Calculations on a substitutional rhenium impurity at the gallium site in ZnGaInO4 (P2/m) (Ga and Zn ordered in rows, charge +1, spin 3/2, about C1 symmetry, nucleus: Ga with 4 O at 1.88 to 1.92 Å, 3.18 Å from the atom with the most spin) with PBEsol on HSE06 geometries (remark: the isotropic part lacks core polarization) yield an isotropic ⁶⁹Ga hyperfine coupling a of 78.3 MHz and an axial ⁶⁹Ga hyperfine coupling b (A∥ = a + 2b) of 1.82 MHz.
Calculations on an O atom (bonded to 2 In, 1 Ga and 1 Zn; 3.36 Å from the defect) at interstitial H (charge -1; as H on metal; nearest metals In at 1.8 Å, Ga at 1.9 Å, In at 2.5 Å, Zn at 2.6 Å and In at 3.2 Å) in In-Ga-Zn oxide (amorphous, 2:3:1 metal atomic ratio) with HSE06 on r2SCAN geometries (remark: such values missed their lab check; a learned potential made the glass; usually not the lowest form at this charge) yield a quadrupole coupling C_Q of ¹⁷O of -3.40 MHz.
Calculations on an intermediate in the gas-phase ligand metathesis WH2Cl4 + BH3 → WH3Cl3 + BH2Cl (spin singlet, original and newly formed bonds coexisting) with ωB97X-D3(BJ) yield a W-Cl distance (bond that the reaction breaks) of 2.49 Å, a W-Cl Mayer bond order (bond that the reaction breaks) of 0.47, a B-H distance (bond that the reaction breaks) of 1.35 Å, a B-H Mayer bond order (bond that the reaction breaks) of 0.45, a W-H distance (bond that the reaction forms) of 1.84 Å and a W-H Mayer bond order (bond that the reaction forms) of 0.46.
Calculations on a stepped V(110) surface with a single Sb adatom at a close-packed step with r2SCAN+rVV10 yield an energy at the step's foot relative to the terrace of -0.560 eV.
Calculations on the ligand transfer F* + SiCl4 → Cl* + SiFCl3, which hands Cl to a top Ga atom (originally bonded to 3 N and 3 F) on GaN(0001) with three F for every four top Ga atoms (cell area 1.40 nm²) with rev-vdW-DF2//r2SCAN+rVV10 (remark: r2SCAN+rVV10 missed its lab check on barriers; a higher saddle may lie on the way; a lower path may exist; other bonds change too; the polar slab has an unscreened field) yield an activation barrier (from the adsorbed state) of 0.12 eV, a transition-state energy (relative to the separated reactants) of -0.55 eV, a reverse barrier (from the adsorbed products) of 0.86 eV and an overall barrier (largest rise from any state to a later one, desorption included) of 0.66 eV.
Calculations on magnesium- and zirconium-codoped wurtzite AlN, with 8.33% and 8.33% of cation sites occupied, respectively ((0001) film with ε_xx = ε_yy = -1% in the film plane, one Al40Mg4Zr4N48 SQS supercell, all dipoles reversed together via the layered hexagonal structure) with r2SCAN+rVV10 (remark: this method missed its lab check; real films switch at far lower fields) yield an intrinsic coercive field from the path's steepest slope (forward) of 33.4 MV/cm and an intrinsic coercive field from the path's steepest slope (backward) of 32.7 MV/cm.
Calculations on Nb on Y's site in YAG (Y3Al5O12) (Ia-3d) with DD-RSH-CAM yield a zero phonon line (electron capture at charge +2) of 4.52 eV, a relaxation energy (electron capture at charge +2) of 1.01 eV, a mean phonon energy (electron capture at charge +2) of 83 meV, a lower bound on the Huang Rhys factor (electron capture at charge +2) of 12.1, a classical barrier to nonradiative capture (electron capture at charge +2) of 3.05 eV and an emission peak if radiative (electron capture at charge +2) of 3.51 eV.
With HSE06 on r2SCAN geometries, we obtain for an O atom (bonded to 3 In; 3.34 Å from the defect) at an O vacancy (charge +2; the missing O was bonded to 2 In and 1 Ga; nearest metals Ga at 2.0 Å, In at 2.2 Å, In at 2.5 Å, Ga at 3.3 Å and Zn at 3.6 Å) in amorphous In-Ga-Zn oxide (In:Ga:Zn = 2:1:2) (remark: such values missed their lab check; a learned potential made the glass; includes a lasting rearrangement of the glass) a quadrupole coupling C_Q of ¹⁷O of 5.44 MHz.
Calculations on phosphorus diffusing interstitially in WC (P-6m2) (in its equilibrium configuration P kicks out a host C atom and occupies its site) with r²SCAN (remark: not checked against measurements; the small cell strains the interstitial, raising its energy; the small cell strains the saddle, raising its energy; the barrier within one plane is at rougher settings; one hop wasn't confirmed by a DFT saddle, so a barrier may be higher) yield a migration barrier for diffusion within the (001) plane (without zero-point energy) of 2.28 eV and a migration barrier for diffusion within the (001) plane (with zero-point energy) of 2.26 eV.
With r2SCAN+rVV10, we obtain for the reaction HBr(g) → Br(surface) + 1/2 H2(g) on Br-covered Mo(211) at a coverage of 6.2 Br atoms/nm², starting from the clean surface (cell area 0.97 nm²) (remark: this method missed its lab check; r2SCAN+rVV10's magnetism here may be an artefact) a mean reaction energy (from zero up to this coverage) of -2.55 eV.
Calculations on Co(CO)3(NO) on the Co/Si-terminated (110) surface of CoSi2 with rev-vdW-DF2 (remark: a bond is so stretched that an adsorbate may be little more than its pieces; a ligand is bound by another atom than usual) yield a shortest bond from adsorbate Co to surface Si of 2.25 Å, a shortest bond from adsorbate Co to surface Co of 2.55 Å, a shortest bond from adsorbate C to surface Co of 1.89 Å, a shortest bond from adsorbate N to surface Si of 1.80 Å, a longest Co-C bond length within the adsorbate of 1.99 Å and a longest C-O bond length within the adsorbate of 1.17 Å.
Calculations on the reaction H2* + Cl* → HCl* + H* on Al-terminated Al3Ta(110) precovered with 8.6 Cl per nm² (A = 1.4 nm²) with RPBE//rev-vdW-DF2 (remark: not checked against measurements; the surface itself rearranges; an adsorbed state may be short-lived; the layer rearranges into a lower form than its reference; the layer has a lower arrangement that the search missed; may include a further rebuilding of the surface) yield a reaction energy (each species adsorbed separately) of -0.13 eV.
With r²SCAN, we obtain for a Zn atom (bonded to 4 O; 2.52 Å from the defect) at interstitial H (charge -1; as a hydroxyl; nearest metals Ga at 2.4 Å, Zn at 2.5 Å, Zn at 2.5 Å, Zn at 2.7 Å and Zn at 2.7 Å) in amorphous gallium zinc oxide with an atomic Ga:Zn ratio of 1:2 (remark: such values missed their lab check; a learned potential made the glass; metals trap two of the electrons, and in HSE06 such forms are almost never as stable as charge +1; includes a lasting rearrangement of the glass; the sign means little, as η is near 1) a quadrupole coupling C_Q of ⁶⁷Zn of -23.7 MHz and a field-gradient asymmetry η of 0.97.
Calculations on the sublimation 1/2 In2(C8H15N2)2(Me)4(s) → InC10H21N2(g) (C8H15N2 has SMILES CC(C)(C)N=C1CCC[N-]1) (molecular crystal, space group P21/c, 4 formula units per primitive cell, hypothetical packing copied from the Al analogue) with PBE0-D4//rev-vdW-DF2 (remark: the same calculation in rev-vdW-DF2 missed its lab check on differences between like compounds; the real compound may be bridged, and far less volatile) yield a static sublimation energy (no vibrations) of 100.2 kJ/mol and a sublimation enthalpy at 298 K (estimated as the static energy minus 2RT) of 95.2 kJ/mol.
Calculations on an O atom (bonded to 2 In and 1 Ga; 2.91 Å from the defect) at interstitial H (charge -1; as H on metal; nearest metals In at 1.8 Å, In at 2.0 Å, Ga at 3.1 Å, Ga at 3.5 Å and Ga at 3.7 Å) in amorphous indium gallium oxide with an atomic In:Ga ratio of 1:1 with r²SCAN (remark: such values missed their lab check; a learned potential made the glass; usually not the lowest form at this charge) yield a quadrupole coupling C_Q of ¹⁷O of 4.42 MHz and a field-gradient asymmetry η of 0.70.
With r2SCAN+rVV10, we obtain for Ga,P-codoped polar orthorhombic Hf0.5Zr0.5O2 (Pca2₁) with 3.12% Ga and 3.12% P on the cation sites (σ = 0, single SQS configuration, Hf15Zr15GaPO64) a mean Bader charge of Ga of 2.00 e, a mean Bader charge of Hf of 2.73 e, a mean Bader charge of Zr of 2.69 e, a mean Bader charge of P of 3.84 e and a mean Bader charge of O of -1.36 e.
With GGA-PBEsol, we obtain for W diffusion along the Σ5 (210)[001] symmetric tilt grain boundary in fcc Ir (remark: the same calculation in r2SCAN missed its lab check) a segregation energy from its most stable site in bulk Ir (negative if bound) of -0.12 eV.
Calculations on a (001)-oriented SrVO3/P4mm-PbZr0.5Ti0.5O3/SrVO3 heterostructure with SrO-terminated electrodes under short-circuit boundary conditions (17 cation planes thick, ending in (Zr,Ti)O2, ordered alloy, cubic perovskite SrVO3 strained to fit the film, abrupt single-domain model, planes counted from the interface that the polarization points away from) with r2SCAN+rVV10 (remark: not checked against measurements) yield a mean cation Bader charge in cation plane 1 of 2.45 e, a mean cation Bader charge in cation plane 2 of 1.40 e, a mean cation Bader charge in cation plane 3 of 2.47 e, a mean cation Bader charge in cation plane 4 of 1.41 e, a mean cation Bader charge in cation plane 5 of 2.47 e and a mean cation Bader charge in cation plane 6 of 1.41 e.
With RPBE//r2SCAN+rVV10, we obtain for the etch step CF3I(g) → CF3 (on 1 O) + I (on 1 Ge) (CF3I breaking its C-I bond) on clean rutile-type GeO2(110) (in-plane cell area of 1.07 nm²) (remark: not checked against measurements; sensitive to the slab's thickness) an adsorption energy before reaction (negative if bound) of 0.14 eV and a reaction energy (from the separated reactants to the product) of -0.36 eV.
Calculations on the aluminum-nitrogen pair (Al_In–N_O) in bixbyite In2O3 (Ia-3) (charge 0, spin 1/2, on the In site with 6 O at a mean 2.18 Å, about C1 symmetry, nucleus: In with 1 N at 2.16 Å and 5 O at 2.16 to 2.24 Å, 2.16 Å from the atom with the most spin) with HSE yield a quadrupole coupling eQVzz/h of ¹¹⁵In of -176 MHz, a field-gradient asymmetry η of 0.88, a net spin on the atom (in its Voronoi cell) of -0.006 electrons, a net s spin on the atom (in its PAW sphere) of -0.008 electrons, a net p spin on the atom (in its PAW sphere) of -0.005 electrons and a net d spin on the atom (in its PAW sphere) of 0.002 electrons.
Calculations on the magnesium-oxygen pair (Mg_Si–O_i) in beta-Si3N4 (charge -1, spin 1/2, about Cs symmetry, nucleus: Si with 4 N at 1.71 to 1.79 Å, 2.5 Å from the atom with the most spin, mean of 2 alike) with DD-PBE0 on HSE06 geometries (remark: the isotropic part lacks core polarization) yield an isotropic ²⁹Si hyperfine coupling a of -3.51 MHz and an axial ²⁹Si hyperfine coupling b (A∥ = a + 2b) of -2.41 MHz.
Calculations on the reaction Si-H* + Mn(EtCp)2 → Si-Mn(EtCp)* + EtCpH (ligand exchange on a hydrogen-ended surface) on silicon (100)-(2×1) surface, dimer dangling bonds each saturated by one H (surface supercell of 1.18 nm²) with rev-vdW-DF2//r2SCAN+rVV10 (remark: not checked against measurements; the path was followed in a higher electronic state) yield a desorption energy of the gaseous product of 1.31 eV.
With harmonic transition-state theory on rev-vdW-DF2, we obtain for the reaction MoCl4* → MoCl3* + Cl* on Si-terminated tetragonal MoSi2(112) precovered with 8.1 Cl per nm² (1.24 nm² cell) (remark: this method missed its lab check on clean surfaces' barriers; the layer has a lower arrangement that the search missed; the surface itself rearranges; may include a further rebuilding of the surface; no saddle, and the path may rise further; may be too fast, as any rise to the separated fragments isn't counted) a log10 of the reaction probability per collision from the gas (300 °C, if the layer doesn't block it) of -18.6.
Calculations on a C atom (bonded to 2 H and 2 C; one of 2 alike) of intact adsorbed Ru(EtCp)2 on bare Cu2O(111) (coverage 0.81 per nm²) with PBEsol ΔSCF on r2SCAN+rVV10 geometries (remark: not checked against measurements; another termination may be more stable; the surface is metastable, as it has a lower form) yield a core-level C 1s binding-energy shift (relative to C bonded to 2 H and 2 C in gaseous Ru(EtCp)2) of -0.27 eV.
Calculations on the band of the Si-O stretch of O bonded to Mo and Si (one mode per cell) at the reacting site after the step O-MoOCl3* + H2O → O-MoOCl2(OH)* + HCl (earlier: MoOCl4 binds at O-H and loses Cl as HCl) on α-cristobalite SiO2(101) with a single-silanol density of 4.9 nm⁻² (simulation cell of 1.6 nm²) with r2SCAN+rVV10 (remark: such values missed their lab check in r2SCAN+rVV10; the product may have lower forms) yield a harmonic wavenumber of 997 cm-1.
With r²SCAN, we obtain for an ordered alloy with Si on 1 of 16 Ge sites in Ge (Fd-3m) (Ge15Si (F-43m), uncharged cell, pure shear stress on (111) along [11-2], other stresses zero) a distance between the Ge-Ge neighbours that the load stretches most (at 17.5% shear strain) of 2.512 Å, a distance between the Ge-Ge neighbours that the load stretches most (at 21% shear strain) of 2.519 Å, a distance between the Ge-Ge neighbours that the load stretches most (at 24.5% shear strain) of 2.528 Å, a distance between the Ge-Ge neighbours that the load stretches most (at 28% shear strain) of 2.539 Å, a distance between the Ge-Ge neighbours that the load stretches most (at 31.5% shear strain) of 2.553 Å and a distance between the Ge-Ge neighbours that the load stretches most (at 35% shear strain) of 2.564 Å.
Calculations on Ga on Zr's site next to a vacancy of O in monoclinic ZrO2 (P21/c) (charge 0, spin 1/2, on the O site with 3 Zr at a mean 2.09 Å, about C1 symmetry, nucleus: Zr with 6 O at 2.04 to 2.28 Å, 3.48 Å from the atom with the most spin) with r2SCAN on HSE06 geometries (remark: hardly checked against measurements for such a metal; this charge is never the stable one; much of the isotropic part may be the PAW potential's error; the isotropic part is numerically unsure by about 3 MHz; the orbital term is left out, and may be large; the isotropic part lacks core polarization; in a test radical the isotropic part was over 25% off the all-electron value) yield an isotropic ⁹¹Zr hyperfine coupling a of -44.0 MHz.
Calculations on an added Pt atom in a-W64B20N16 (initially placed in the largest voids and relaxed, averaged over sites) with r²SCAN (remark: a learned potential made the glass) yield a Bader charge of Pt (at rest) of -1.07 e, a Bader volume of Pt (at rest) of 18.4 Å³, a magnetic moment of Pt (at rest) of 0 μB and a distance from Pt to its nearest atom (at rest) of 2.21 Å.
With r2SCAN molecular dynamics, we obtain for a recoiling In atom in InGaAs2 (CuAu-ordered zinc blende structure, bonded to 4 As, 144-atom cell at 0 K, kicked along [-0.52 -0.3 1], 24° from pointing at a bonded neighbour, on a line that passes 1.1 Å from the As atom 2.4 Å ahead) (remark: not checked against measurements; from the kinematics of one head-on collision with a free atom) a minimum H ion energy to give the threshold recoil (for any lasting damage) of 475 eV, a minimum He ion energy to give the threshold recoil (for any lasting damage) of 126 eV, a minimum B ion energy to give the threshold recoil (for any lasting damage) of 52.1 eV, a minimum F ion energy to give the threshold recoil (for any lasting damage) of 33.7 eV, a minimum Ar ion energy to give the threshold recoil (for any lasting damage) of 21.4 eV and a minimum As ion energy to give the threshold recoil (for any lasting damage) of 17.2 eV.
With DFT-LDA, we obtain for a bilayer of H-MoSTe (S-Mo-Te from the bottom) in AbA CaC stacking (bottom-up stacking notation, uppercase anions) (remark: not checked against measurements; rough, as the gap is nearly or fully closed) an energy relative to AbA BcB stacking of 25.33 meV per unit cell, an interlayer spacing between the facing atomic planes of 3.166 Å, an electrostatic potential step (vacuum above minus below) of 2565.8 mV, an interlayer shear mode of rigid layers of 16.3 cm-1 and an interlayer breathing mode of rigid layers of 30.2 cm-1.
Calculations on interstitial Mo in 4H-SiC (P63mc) (4H polytype, charge +2, spin 1, about Cs symmetry, nucleus: Si with 4 C at 1.76 to 2.04 Å and 1 Mo at 2.24 Å, 2.24 Å from the atom with the most spin, mean of 2 alike) with PBEsol on HSE06 geometries (remark: the ground state is unsure) yield a net spin on the atom (in its Voronoi cell) of 0.050 electrons.
With ωB97X-D3(BJ), we obtain for gaseous SnF(hmds)⁻ (doublet, anion of: (bis(trimethylsilyl)amido)fluorotin) a Sn-F distance of 2.040 Å, a Sn-N distance of 2.176 Å and a F-Sn-N angle of 92 degrees.